{"formula": "gas-phase reaction La(SMe)3 → La(SMe)2 + SMe", "xc": "PBE0-D3(BJ)", "La-S distance to the leaving ligand in the reactant [Å]": 2.665, "total Wiberg-Mayer bond order to the leaving ligand": 1.04, "relaxed force constant of the bond that breaks [N/m]": 144, "Bader charge on the leaving ligand in the reactant [e]": -0.63, "electronic dissociation energy to unrelaxed fragments [kJ/mol]": 387}